{"formula": "Ce3Ni2B2N3", "sg": "I4/mmm", "xc": "r2SCAN", "compression modulus [GPa]": 159}
{"formula": "Y2Mg7S10", "sg": "C2/m", "xc": "PBE", "density [g/cc]": 2.93, "cohesive energy [eV atom⁻¹]": 4.21}
{"formula": "K2PdBrF3", "sg": "Amm2", "xc": "GW (G0W0 from HSE06)", "calculated E_gap [eV]": 4.74}
{"formula": "thorium oxide difluoride", "sg": "P63/mmc", "xc": "HSE06", "calculated smallest direct band-gap energy Eg,dir [eV]": 7.16}
{"formula": "MgFeS2", "sg": "R-3m", "xc": "r2SCAN", "compression modulus [GPa]": 86}
{"formula": "Te3Cl2", "sg": "P21/c", "xc": "r2SCAN+rVV10", "density [g/cc]": 4.60, "E_compound − E_competing phases [meV per atom]": 58, "cohesive energy [eV atom⁻¹]": 2.39, "observed": "density = 4.98 g/cm³ (single crystal, X-ray density, X-ray diffraction)"}
{"formula": "Ba3OsON4", "sg": "I4/mcm", "xc": "r2SCAN", "density [g/cc]": 6.79, "E_compound − E_competing phases [meV per atom]": -30, "cohesive energy [eV atom⁻¹]": 5.20}
{"formula": "tetragonal spinel Mn2FeO4", "xc": "r2SCAN+U", "density [g/cc]": 4.96, "E_compound − E_competing phases [meV per atom]": 43, "density of states at the Fermi level [per eV per atom]": 0.52}